At the HSE06 level, LaRhTe in F-43m (remark: doubtful: it includes the strain energy of another functional's geometry) shows a ΔH_f of -1.43 eV/atom.
At the r2SCAN level, Zr3TiS8 in R-3m shows a ΔH_f of -1.72 eV/atom.
At the PET-OMat-S (machine-learned potential) level, Ba2NiLi in R3m shows a ΔH_f of 0.04 eV/atom.
At the r²SCAN-L level, CdZn3Se3Te in Pmm2 shows a ΔH_f of -0.69 eV/atom.
At the PBEsol level, Ge3Si2 in Imm2 shows a ΔH_f of 0.02 eV/atom.
At the HSE06 level, KH2PO3S in Cm shows a ΔH_f of -1.61 eV/atom.
At the PET-OMat-S (machine-learned potential) level, Ag2Pb2Se3 in C2/m shows a ΔH_f of -0.31 eV/atom.
According to PBEsol, BaGaBO3F2 in P6_3/m has a ΔH_f of -2.85 eV/atom.
At the rev-vdW-DF2 level, Ta4Pd5Pt in Cmmm shows a ΔH_f of -0.41 eV/atom.
According to RPA@r²SCAN, IrPtSi in F-43m has a ΔH_f of -0.62 eV/atom.
At the PBEsol level, TaTi5C4Si2 in P3m1 shows a ΔH_f of -0.89 eV/atom.
According to MACE-MPA-0 (machine-learned potential), Pd2AuZn6 in P-62m has a ΔH_f of -0.29 eV/atom.
According to r2SCAN, InAl3B2As6 in P3m1 has a ΔH_f of -0.17 eV/atom.
According to HSE06, CdInAsS in R3m has a ΔH_f of -0.55 eV/atom.
At the SCAN+rVV10 level, MgSnTeO6 in P312 shows a ΔH_f of -1.86 eV/atom.
At the PET-OMAD-S (machine-learned potential) level, W3MoSi8 in P4/mmm shows a ΔH_f of -0.48 eV/atom.
At the BLYP level, AgGa5S4Se4 in P-42m shows a ΔH_f of -0.62 eV/atom.
At the r2SCAN level, Hf2Au3Cu in P4mm shows a ΔH_f of -0.48 eV/atom.
According to PBEsol, ZnHgSe2 in Cmmm has a ΔH_f of -0.38 eV/atom.
According to r²SCAN+D4, Ga6AlN7 in R3m (remark: doubtful: it includes the strain energy of another functional's geometry) has a ΔH_f of -0.85 eV/atom.
At the SOGGA11 level, NaLiCdSnTe4 in I-4 shows a ΔH_f of -0.60 eV/atom.
At the PBEsol level, CaFeOTe in P2_1/m shows a ΔH_f of -1.35 eV/atom.
At the r²SCAN+D4 level, Ag4C2S3O3 in Pm shows a ΔH_f of -0.43 eV/atom.
At the PBEsol level, NbRu3 in Pmm2 shows a ΔH_f of -0.06 eV/atom.
At the LDA level, Au2AgCu in Cmmm shows a ΔH_f of -0.01 eV/atom.
According to optB88-vdW, Ta2NbN3 in Ima2 (remark: doubtful: it includes the strain energy of another functional's geometry) has a ΔH_f of -1.36 eV/atom.
At the PBEsol level, ScNb2Al4 in I4/mmm shows a ΔH_f of -0.39 eV/atom.
According to PBEsol, MgAu2GeO4 in I-4 has a ΔH_f of -1.01 eV/atom.
At the r2SCAN level, Cs2SnHgBr6 in R-3 shows a ΔH_f of -1.38 eV/atom.
At the PET-MAD-S 1.6 (machine-learned potential) level, Ga3Al3N5As in P3m1 shows a ΔH_f of -0.84 eV/atom.
According to PET-MAD-S 1.6 (machine-learned potential), RbScTe2 in R-3m has a ΔH_f of -1.50 eV/atom.
At the r2SCAN level, CsMgBeCl5 in P1 shows a ΔH_f of -2.01 eV/atom.